DFT results

[r2SCAN ΔSCF on r2SCAN+rVV10 geometries] bare GaN(10-10) surface, C atom (in C6H16NSi; bonded to 3 H and C; C-C 1.53 Å) of reacted SiH3(NiPr2) (split into C6H16NSi (on Ga and N) and H (on Ga)), coverage 1.01 per nm² (remark: not checked against measurements; other products may be lower): C 1s binding energy minus that of C bonded to 3 H and C in gaseous SiH3(NiPr2) = -0.53 eV, ΔBE_initial-state(C 1s) vs. C bonded to 3 H and C in SiH3(NiPr2)(g) = 0.81 eV, ΔBE_final-state(C 1s) vs. C bonded to 3 H and C in SiH3(NiPr2)(g) = -1.34 eV
[r2SCAN on HSE06 geometries] m-hafnium(IV) oxide, zirconium-for-hafnium substitution next to a silicon-for-hafnium substitution (ZrHf–SiHf), charge +1, spin 1/2, about C1 symmetry: spin population summed over all Hf atoms = -0.02 electrons, spin population summed over all O atoms = 1.03 electrons, spin population summed over all Si atoms = -0.01 electrons, spin population summed over all Zr atoms = 0.00 electrons
[PBEsol ΔSCF on r2SCAN+rVV10 geometries] adsorbate-free wurtzite-type ZnO(10-10), Al atom (in CH3Al; bonded to C, and to 3 O of the surface) of the adsorbed product of the step AlMe2* → AlMe* + Me* (earlier: AlMe3 monomer dissociates at its bond to Me), coverage 0.75 per nm² (remark: its lab check passed, but had no case like this; its calibration, in a metal, may not carry over; the product may have lower forms): Al 2p3/2 binding energy (referenced to the vacuum level of the adsorbate-free surface, calibrated to one measured line) = 78.31 eV
[PBE0-D3(BJ)//ωB97X-D3(BJ)] reaction Ru(C2H5)(C5H5)(CO)2 + TiCl4 → RuCl(C5H5)(CO)2 + Ti(C2H5)Cl3 in the gas phase (remark: not checked against measurements): molar reaction enthalpy ΔrH at T = 298 K = 58.7 kJ/mol
[r2SCAN+rVV10 on rescaled rev-vdW-DF2 geometries] Co/Si-terminated CoSi2(110) with F in a subsurface interstitial position, the most weakly bound atom of an adsorbed layer of 4.9 F atoms/nm² (4 per cell), with the others left on the surface, most stable site up to 2.15 Å deep (remark: the same calculation in rev-vdW-DF2 missed its lab check on pure metals; metastable, as a structure with a displaced host atom lies over 1 eV lower): relative energy vs. surface F = 3.85 eV
[LAK on r2SCAN geometries] a-GaZnO (Ga:Zn = 5:1), O atom (bonded to 3 Ga; 3.81 Å from the defect) at an O vacancy (charge 0; the missing O was bonded to 3 Ga; nearest metals Ga at 1.5 Å, Ga at 1.7 Å, Ga at 2.9 Å, Ga at 3.0 Å and Zn at 3.5 Å) (remark: such values missed their lab check; a learned potential made the glass): oxygen-17 quadrupolar coupling C_Q = 4.92 MHz
[HSE06-D3(BJ)//r2SCAN+rVV10] Si(100)-(2×1), with one H on each dimer atom, reaction Si-H* + Al(NMe2)3 → Si-Al(NMe2)2* + HNMe2 (ligand exchange on a hydrogen-ended surface), 1.18 nm² cell (remark: not checked against measurements): energy of adsorption of the unreacted species (exothermic taken as negative) = -0.75 eV, ΔE_rxn (separated reactants → separated products) = -0.22 eV, ΔE (separated reactants → adsorbed products, before desorption) = -1.61 eV, gaseous product desorption energy = 1.39 eV
[r2SCAN on HSE06 geometries] wurtzite aluminium nitride (P6_3mc), magnesium-for-aluminum substitution next to a lithium-for-aluminum substitution (MgAl–LiAl), charge -1, spin 1, about Cs symmetry, nucleus: N with 3 Al at 1.90 to 1.91 Å and 1 Li at 2.23 Å, 3.48 Å from the atom with the most spin (remark: in a test radical the isotropic part was over 25% off the all-electron value): ¹⁴N isotropic hyperfine coupling constant = 20.6 MHz, dipolar hyperfine coupling T of ¹⁴N (A∥ = A_iso + 2T) = 16.6 MHz